Simulation summary

r²SCAN+rVV10 run on Ta(NMe2)5 adsorbed on Ru(0001), with a quarter layer of O in hcp hollows (2×2), coverage 0.99 per nm², intact finished: shortest bond from adsorbate H to surface Ru = 1.94 Å, largest change in C-H bond length on adsorption = 0.062 Å, largest change in Ta-N bond length on adsorption = 0.034 Å, largest change in C-N bond length on adsorption = -0.032 Å